Computed values

the gas-phase dissociative ionization e⁻ + HfCp2Cl → HfCpCl + Cp⁺ + 2 e⁻ by B2GP-PLYP-D3(BJ)//ωB97X-D3(BJ) (remark: not checked against measurements; a ground state's spin is unsure) -> thermodynamic threshold energy at 0 K 12.94 eV
gas-phase ion-pair formation e⁻ + AuMe(CO) → AuMe⁻ + CO⁺ + e⁻ by ωB97M-V//ωB97X-D3(BJ) (remark: not checked against measurements) -> thermodynamic threshold energy at 0 K 15.07 eV
the gas-phase ion-pair formation e⁻ + InHI2 → InI2⁺ + H⁻ + e⁻ by CCSD(T)//ωB97X-D3(BJ) (remark: not checked against measurements) -> thermodynamic threshold energy at 0 K 9.34 eV
gas-phase dissociative ionization e⁻ + Ge(hmds) → Ge⁺ + hmds + 2 e⁻, hmds: bis(trimethylsilyl)amido by r2SCAN-D4//ωB97X-D3(BJ) (remark: not checked against measurements) -> thermodynamic threshold energy at 0 K 11.63 eV